r²SCAN gives Nb4WSiB2 (I4/mcm) a crystallographic density Dx of 9.07 g/cm³, an energy relative to competing phases of -36 meV/atom, a cohesive energy of 7.07 eV atom⁻¹ and a total density of states (TDOS) at EF of 0.22 per eV per atom.
HSE gives TaPtAl (F-43m, cubic) a computed lowest direct bandgap of 1.21 eV.
r²SCAN predicts that Ca3PbSn4O12 (Pm, monoclinic) has a magnetic moment of 0.00 Bohr magnetons per atom.
r²SCAN gives NaSr7Ti8N16 (P4mm, tetragonal) a crystallographic density Dx of 4.47 g/cm³, an energy relative to competing phases of 42 meV/atom, a cohesive energy of 5.50 eV atom⁻¹ and a total density of states (TDOS) at EF of 0.29 per eV per atom.
HSEsol predicts that AcB3C3 (Pm-3n, cubic) has a computed lowest direct bandgap of 2.85 eV, a computed fundamental gap including spin–orbit effects of 1.68 eV, a crystallographic density Dx of 8.12 g/cm³ and an energy relative to competing phases of 277 meV/atom.
r2SCAN+rVV10 predicts that an interstitial hydrogen atom in Cu11Mg2BeInSn5Te20 (I-4, tetragonal) has a single-atom hydrogen binding energy in the host of -1.02 eV, an effective volume of one added hydrogen atom of 16.0 Å^3 and a change in total cell magnetisation on addition of one hydrogen atom of 0.00 Bohr magnetons.
r²SCAN gives Au3GaAl8 (I4/mmm, tetragonal) a crystallographic density Dx of 6.72 g/cm³, an energy relative to competing phases of -6 meV/atom, a cohesive energy of 3.86 eV atom⁻¹ and a total density of states (TDOS) at EF of 0.22 per eV per atom.
r2SCAN+rVV10 predicts that zinc-blende AlAs (F-43m) has an ionisation energy of a hydrogen-like donor of 47.4 meV, a donor Bohr radius of 14.7 Å and an effective static dielectric constant seen by a point charge of 10.2.